Computed values

SiH4 on the siloxane-terminated α-quartz SiO2(0001) surface, molecular adsorption, coverage 0.70 nm⁻²
functional: r2SCAN+rVV10
energy cost of deforming the surface to its adsorbed geometry: 0.00 eV
deformation energy of the adsorbate: 0.00 eV
interaction term of the adsorption energy, with adsorbate and surface in their deformed geometries: -0.17 eV
non-local dispersion part of the adsorption energy: -0.11 eV
ΔZPVE upon adsorption: 0.03 eV
highest harmonic vibrational frequency of the adsorbate: 2247 cm⁻¹

PCl3/Si(100)-(2×1)-Cl (one Cl bonded to each dimer atom), molecular adsorption, coverage 0.85 nm⁻²
functional: r2SCAN+rVV10
energy cost of deforming the surface to its adsorbed geometry: 0.00 eV
deformation energy of the adsorbate: 0.00 eV
interaction term of the adsorption energy, with adsorbate and surface in their deformed geometries: -0.30 eV
non-local dispersion part of the adsorption energy: -0.21 eV
ΔZPVE upon adsorption: 0.01 eV
highest harmonic vibrational frequency of the adsorbate: 496 cm⁻¹